Calculated properties

RPBE//rev-vdW-DF2 run on Al(C2H5)F2 adsorbate on D0₂₃-type ZrAl3(110), Al termination (remark: the same calculation in rev-vdW-DF2 missed its lab check) finished: energy of adsorption (negative = exothermic) = -1.29 eV, formation energy relative to Al(s), CH4(g), HF(g) and H2(g) = -2.24 eV
r2SCAN+rVV10 run on free-standing (0001) La2O3 slab (hexagonal, P-3m1) comprising 4 cation layers, orientation referred to a 3.9 Å × 3.9 Å × 6.1 Å cell, 2×2 periodic cell, after adsorption of 1 H2O per 53 Å² on each face (remark: this method missed its lab check; it may have no barrier to the lower form; only metastable) finished: surface energy γ (mean of both faces, relative to the crystal and free H2O at 0 K) = 0.68 J/m^2, energy of adsorption on the initially bare film, per H2O (negative when energetically favoured) = -0.982 eV
TASK on r2SCAN geometries run on SnO2 (P42/mnm) with I on 1.04% of the O sites (5.7×10²⁰ cm⁻³), periodic array of neutral dopants, at the undoped r2SCAN lattice, site symmetry m, no spin-orbit coupling (remark: not checked against measurements; another form is close in energy, and other methods may prefer it) finished: scattering potential of the dopant for conduction electrons (product of cell volume and r.m.s. matrix element, wave vector change 0.57 Å⁻¹, 1.07 eV from the band edge) = 100 eV Å³
r2SCAN-D4/SMD//B3LYP-D4 with 12 explicit outer waters run on formation of [MoO2(C2HO4)2(C2O4)]²⁻ from [MoO2(C2O4)2]²⁻ and C2H2O4 in aqueous solution, ligand, in any protonation state: oxalate (remark: not checked against measurements, and ωB97M-V/SMD's mean absolute error on binding constants is 2.5 log units) finished: log K_eq at 25 °C = -6.0
RPBE ΔSCF on r2SCAN+rVV10 geometries run on bare TiN (100) substrate, surface Ti atom (bonded to 5 N, and to O of the adsorbate; 0.2 Å above the adsorbate-free surface's top heavy atom) beside the adsorbed product of the step Ti(OiPr)4 → Ti(OiPr)3* + OiPr*, surface coverage 0.86 nm⁻² (remark: its lab check passed, but had no case like this; not fully relaxed in its magnetic state; the product may have lower forms) finished: Ti 2p3/2 binding energy shift relative to the substrate peak = 0.44 eV
r2SCAN+rVV10 run on a free-standing (010) film of 6 cation layers cut from polar orthorhombic (Pca21) HfO2, polar axis c, 2×1 cell, bare, doped with 1 Ti for Hf per 53 Å² cell, dopants in the middle layers (remark: not checked against measurements) finished: mean change on doping in the bond vectors of cation layer 1, counted from the face with the higher vacuum level before doping = 0.04 angstrom, mean change on doping in the bond vectors of cation layer 2, counted from the face with the higher vacuum level before doping = 0.09 angstrom, mean change on doping in the bond vectors of cation layer 3, counted from the face with the higher vacuum level before doping = 0.18 angstrom, mean change on doping in the bond vectors of cation layer 4, counted from the face with the higher vacuum level before doping = 0.16 angstrom, mean change on doping in the bond vectors of cation layer 5, counted from the face with the higher vacuum level before doping = 0.06 angstrom, mean change on doping in the bond vectors of cation layer 6, counted from the face with the higher vacuum level before doping = 0.02 angstrom
PBEsol run on α-cristobalite SiO2(101) slab bearing 4.9 single silanols (≡Si-OH) per square nanometer of surface, band of the O-H stretch of weakly hydrogen-bonded OH bonded to Si (mixed with the O-H stretch of OH bonded to Si; the higher in wavenumber of 2 such; one mode per cell) at the reacting site after the step O-SiMe3* + AlMe3 → O-AlMe2* + SiMe4 (earlier: SiMe3(NMe2) binds at O-H and loses NMe2 as HNMe2), cell area 1.6 nm² (remark: not checked against measurements; the product may have lower forms; rough, from few k-points) finished: absolute IR intensity A per cell (E ∥ surface, both directions summed) = 430 km/mol
RPBE on r2SCAN geometries run on tantalum carbide (Ta2C) (P-3m1, trigonal), Ti(i) (remark: not checked against measurements; a lower, disordered structure isn't counted) finished: solution energy of Ti relative to bulk Ti = 6.75 eV
ωB97M-V//r2SCAN+rVV10 run on H/InN(0001), reaction N2H4(g) + H* → N2H3* + H2(g) (exchange with a surface group; the molecule's H atom bonds to the surface group's H atom, and the rest of the molecule stays on the surface) at a surface In atom, θ_H = 0.75 ML, cell area 1.30 nm² (remark: not checked against measurements; other bonds change too) finished: transition-state energy relative to the adsorbed state = 0.98 eV, TS energy vs. separated reactants = -1.02 eV, reverse barrier (from the adsorbed state) = 0.79 eV, max(E_j − E_i) over all states i and later states j of the reaction path, including the desorbed state = 1.01 eV
PBEsol ΔSCF on r2SCAN+rVV10 geometries run on clean (-111) face of HfO2 in the monoclinic phase, C atom (bonded to 3 C and Pt) of intact adsorbed Pt(MeCp)Me3, surface coverage 0.76 nm⁻² (remark: not checked against measurements) finished: core-level C 1s binding-energy shift (relative to C bonded to 3 C and Pt in gaseous Pt(MeCp)Me3) = -0.09 eV
DD-PBE0 on HSE06 geometries run on wurtzite GaN (P63mc), Be on Ga's site next to Ca on Ga's site, charge -1, spin 1/2, about C1 symmetry, nucleus: Ca with 4 N at 2.20 to 2.25 Å, part of the defect, 2.25 Å from the atom with the most spin (remark: the isotropic part lacks core polarization) finished: ⁴³Ca Fermi contact coupling = -20.4 MHz, anisotropic ⁴³Ca hyperfine constant b (A∥ = a + 2b) = -6.85 MHz
r2SCAN run on a-In-Ga-O (cation ratio In:Ga = 1:5), Ga atom (bonded to 5 O; to 4 O without the defect; 3.36 Å from the defect) at an O vacancy holding one H (charge +1; as H on metal; the missing O was bonded to 3 Ga; nearest metals Ga at 1.8 Å, Ga at 2.0 Å, Ga at 2.1 Å, Ga at 3.1 Å and Ga at 3.6 Å) (remark: such values missed their lab check; a learned potential made the glass) finished: C_Q (e²qQ/h) of ⁷¹Ga = -21.7 MHz, electric-field-gradient (EFG) asymmetry η = 0.86
rev-vdW-DF2 run on CHCCHCHCHCCH* + O* → CHCCHCHCHCC* + OH* step on the (100) surface of Rh (remark: this method missed its lab check) finished: E_TS − E_IS, with the reactants adsorbed separately as the initial state = 1.34 eV
PBEsol ΔSCF on r2SCAN+rVV10 geometries run on clean (-111) face of ZrO2 in the monoclinic phase, I atom (bonded to Hf, and to Zr of the surface; I-Hf 2.95 Å, I-surface Zr 3.06 Å) of intact adsorbed HfI4, surface coverage 0.75 nm⁻² (remark: not checked against measurements) finished: chemical shift ΔE_b of the iodine 3d5/2 binding energy relative to iodine bonded to hafnium in HfI4 vapour = -1.93 eV
r2SCAN+rVV10 run on bare Ru(0001), C atom (bonded to H, 2 C and Hf; C-C 1.43 to 1.46 Å, C-Hf 2.38 Å) of intact adsorbed Hf(MeCp)2Me(OMe), coverage 0.63 per nm² (remark: partly dissociated, with a bond stretched by over 18%; at best metastable, as a reacted form is lower) finished: carbon–hydrogen bond length = 1.09 angstrom, Δz above the uppermost heavy atom of the adsorbate-free surface = 3.8 angstrom
RPBE//r2SCAN+rVV10 run on Ge(111), with one H on each top Ge atom, after adsorbing 2.4 O per nm², 1.25 nm² cell (remark: r2SCAN+rVV10 missed its lab check on level shifts) finished: vacuum level offset between the modified and unmodified surfaces (modified minus unmodified), referenced to the bulk-like region of the slab = 0.17 eV